First-principles data

At the rev-vdW-DF2 level, an ordered monolayer of the alcohol C8H18O (R-OH → RO* + H*, R = octyl, H* on a surface anion) on unmodified ZrO2(001) in the monoclinic phase (packing density 2.48 molecules/nm², 2 per supercell) (remark: this kind of calculation missed its lab check; such tilts were far too large) shows an avg. tail tilt vs. surface normal of 64.5 deg.
At the rev-vdW-DF2 level, an ordered monolayer of the aminosilane C14H16F17NSi (O-H* + R-SiMe2(NMe2) → O-SiMe2R* + HNMe2, R = 1H,1H,2H,2H-perfluorodecyl) on hydroxylated wurtzite ZnO(0001), with 5.6 bridging OH per nm² (2.22 molecules per nm², 2 per cell) (remark: this kind of calculation missed its lab check; the polar slab has an unscreened field; such tilts were far too large) shows an avg. tail tilt vs. surface normal of 52 deg.
At the rev-vdW-DF2 level, an ordered monolayer of the thiol C10H5F17S (R-SH → RS* + H*, R = 1H,1H,2H,2H-perfluorodecyl, H* on a surface anion) on bare rutile TiO2(110) (2.09 molecules per nm², 2 per cell) (remark: this kind of calculation missed its lab check; sensitive to the slab's thickness; such tilts were far too large) shows an avg. tail tilt vs. surface normal of 60.5 deg.
At the rev-vdW-DF2 level, an ordered monolayer of the alcohol C18H38O (R-OH → RO* + ½ H2, R = octadecyl) on Ta(110) (clean surface) (packing density 3.72 molecules/nm², 2 per supercell) (remark: this kind of calculation missed its lab check; such tilts were far too large) shows an avg. tail tilt vs. surface normal of 49 deg.
At the rev-vdW-DF2 level, an ordered monolayer of the carboxylic acid C12H25NO2 (R-COOH → RCOO* + ½ H2, R = 11-aminoundecyl) on Ru(0001) (clean surface) (packing density 4.54 molecules/nm², 2 per supercell) (remark: this kind of calculation missed its lab check; such tilts were far too large) shows an avg. tail tilt vs. surface normal of 40 deg.
At the rev-vdW-DF2 level, an ordered monolayer of the carboxylic acid C11H5F17O2 (R-COOH → RCOO* + H*, R = 1H,1H,2H,2H-perfluorodecyl, H* on a surface anion) on bare α-Al2O3(1-102) (3.08 molecules per nm², 3 per cell) (remark: this kind of calculation missed its lab check; such tilts were far too large) shows an avg. tail tilt vs. surface normal of 39 deg.
At the rev-vdW-DF2 level, an ordered monolayer of the amine C6H7N (R-NH2 → RNH2*, R = phenyl) on Ti(0001) (clean surface) (packing density 4.49 molecules/nm², 2 per supercell) (remark: this kind of calculation missed its lab check; r2SCAN+rVV10's magnetism here may be an artefact; such tilts were far too large; not every molecule is bonded to the surface; a ring has leant over, and binds through its carbons; without spin, though the layer may be magnetic) shows an avg. tail tilt vs. surface normal of 78.5 deg.